We ran r²SCAN on Li3Ga3Ge (P-4m2) and found that its atomic volume is 16.1 Å3/atom. We ran GGA-PBEsol on BaVO₃ (P6₃/mmc, no. 194) and found that its atomic volume is 12.6 Å3/atom. We ran r²SCAN on Mg₄SnW₂O₁₂ (R3̄, no. 148) and found that its atomic volume is 10.6 Å3/atom. When LiBe₅NOF₁₂ (C2, no. 5) is calculated with r²SCAN+D3, the atomic volume is 18.2 Å3/atom.